DFT results

The Ru interstitial in corundum (aluminum oxide) (total magnetization (μB): 1 for q = +3, 0 for q = +2, metastable minimum for q = +2) was studied in HSE06 (remark: such values missed their lab check), where its structural relaxation energy of the q = +3 state from the atomic positions of the q = +2 state equals 1.07 eV, its mean number of phonons emitted (Huang–Rhys factor) on relaxing in charge state +3 from the charge +2 geometry equals 13, its 1D effective phonon energy ħΩ, charge +3, +3/+2 CCD equals 76 meV, its structural relaxation energy of the q = +2 state from the atomic positions of the q = +3 state equals 1.09 eV, its mean number of phonons emitted (Huang–Rhys factor) on relaxing in charge state +2 from the charge +3 geometry equals 13 and its 1D effective phonon energy ħΩ, charge +2, +3/+2 CCD equals 77 meV.

Within ωB97X-D3(BJ), gaseous BiF5⁺ (doublet, cation of: bismuth pentafluoride) is found to have a Bi partial atomic charge (Hirshfeld) of 1.22 e, a Hirshfeld q_min(F) of -0.09 e, a most positive Hirshfeld charge on a single F atom of 0.15 e, a Hirshfeld spin on Bi of 0.01, a lowest integrated spin density on a single F atom (Hirshfeld partitioning) of 0.00 and a most positive spin population of an individual fluorine atom from Hirshfeld analysis of 0.99.